Calculated properties

compound  space group  system  method  lowest optical-branch frequency at the BZ center (negative for an imaginary mode) [cm^-1]
WO3  Pm-3m  -  PBE  -293.1
ordered MoSe1.25Te0.75  Pm  (001)-plane biaxial strain: -0.5%  PBE+D3(BJ)  29.40